Computed values

DFT (PBEsol) predicts that Cs₂Ge₂TeSeS₄ (P1) (remark: doubtful) has a direction-averaged hole mass mh (harmonic mean) of 1.118 m₀.
DFT (LDA) gives SiGeS₂Se₂ (P2₁) a direction-averaged hole mass mh (harmonic mean) of 1.115 m₀ and a mixing energy relative to SiSSe and GeSSe in the P21/c structure of 0.278 meV per atom.
r2SCAN+D3(BJ) predicts that Mg₂LaTaO₆ (C2/m) (remark: doubtful) has a direction-averaged hole mass mh (harmonic mean) of 1.684 m₀.
DFT (PBEsol) gives Sr₃Mg₂Cu₂As₄ (P3̄m1) a direction-averaged hole mass mh (harmonic mean) of 0.109 m₀, an isotropic shear modulus μ (Hill approximation) of 41.77 GPa, a Young's modulus E in the Hill approximation of 101.1 GPa, a C11 of 127.1 GPa and a C12 of 36.43 GPa.
rev-vdW-DF2 gives PbSb2O6-type CaSb2O6 (P-31m) (-4.5% biaxial strain in the (0001) plane, other dimensions held) (remark: doubtful) a direction-averaged hole mass mh (harmonic mean) of 2.479 m₀.
DFT (PBEsol) predicts that Cs2KRbAg2P2 (Pm) has a direction-averaged hole mass mh (harmonic mean) of 1.574 m₀, an isotropic shear modulus μ (Hill approximation) of 9.31 GPa, a Young's modulus E in the Hill approximation of 24.40 GPa, a maximum zone-centre phonon frequency ω_max of the modelled cell of 294.0 cm^-1, a Poisson's ratio νH in the Hill approximation of 0.310 and a polycrystalline longitudinal sound velocity of 2.751 km/s.
DFT (r2SCAN) predicts that MgBeSe₂ (I4̄2d) has a direction-averaged hole mass mh (harmonic mean) of 0.568 m₀.
DFT (r2SCAN) gives NbVMoO₈ (Cm) a direction-averaged hole mass mh (harmonic mean) of 2.208 m₀ and a maximum zone-centre phonon frequency ω_max of the modelled cell of 984.9 cm^-1.